First-principles data

Within SevenNet-0+D3(BJ) (machine-learned potential), Bi4YLaLi6 (P2/m, monoclinic) is found to have a formation energy of -0.75 eV/atom.
Within DFT (PBE), Pt2Ni2GeSi3 (Pm) (+1.5% uniaxial strain along [100]) is found to have a calculated band gap of 0.00 eV.
Within DFT-LDA, PdPt (I4_1/amd, tetragonal) is found to have a density of states within about 0.2 eV of the Fermi level of 1.845 states/eV per atom and a mean Fermi velocity of 2.938 10⁵ m/s.
Within DFT-LDA, Ga4PN3 (P-43m) (at 10 GPa) is found to have a volume of 12.3 Å³/atom.
A nanosheet of SnSSe (+1.2% uniaxial strain along a shortest lattice vector) was studied in HSE06@PBE (remark: doubtful), where its electron affinity equals 5.27 eV.
Within DFT-LDA, HgPbSe2 (P4mm) (at 2 GPa) (remark: doubtful) is found to have a density of states within about 0.2 eV of the Fermi level of 0.347 states/eV per atom and a mean Fermi velocity of 6.533 10⁵ m/s.
cubic barium metatitanate was studied in mBJ (remark: doubtful), where its hole mass (harmonic mean over directions) equals 1.317 m_e.
SnSi3O8 (P3m1, trigonal) was studied in HSE06@PBE, where its calculated smallest direct gap equals 5.120 eV.